Calculated properties

α-cristobalite SiO2(101) with 4.9 single silanols per nm², band of the O-H stretch of OH bonded to Hf (the higher in wavenumber of 2 such; one mode per cell) at the reacting site after the step O-HfCl2(OH)* + H2O → O-HfCl(OH)2* + HCl (earlier: HfCl4 binds at O-H and loses Cl as HCl, then H2O replaces the grafted group's Cl with OH, releasing HCl), 1.6 nm² cell / r²SCAN+rVV10 (remark: the product may have lower forms) / mean length of the stretching bonds 0.953 Å / Cartesian force constant between the bond's two atoms (along the bond) 53.6 eV/Å²